Computed values

With r2SCAN+rVV10, we obtain for CdI6Pb2 (C2/m) a mean bond length between the Cd site and its 6 nearest neighbours of 3.032 angstrom.

With r2SCAN, we obtain for InCdAs2 (P2/m) a mean bond length between the Cd site and its 6 nearest neighbours of 2.915 angstrom.

With PBEsol, we obtain for Cd2HgMgTe4 (P2/m) a mean bond length between the Cd site and its 6 nearest neighbours of 2.997 angstrom.

With r2SCAN, we obtain for ordered Mg0.6Cd0.4O (C2/m) a mean bond length between the Cd site and its 6 nearest neighbours of 2.305 angstrom.

Calculations on CaCdS3Sr (C2/c) with PBEsol yield a mean bond length between the Cd site and its 6 nearest neighbours of 2.783 angstrom.

Calculations on Cd2SeS (C2/m) with r2SCAN yield a mean bond length between the Cd site and its 6 nearest neighbours of 2.788 angstrom.

With r2SCAN, we obtain for Ba2CdS4Sr (P2/m) a mean bond length between the Cd site and its 6 nearest neighbours of 2.910 angstrom.

Calculations on Cd2S3SeSn2 (Cm) with PBEsol yield a mean bond length between the Cd site and its 6 nearest neighbours of 2.922 angstrom.

Calculations on C3Cd2 (C2/m) with r2SCAN yield a mean bond length between the Cd site and its 6 nearest neighbours of 2.522 angstrom.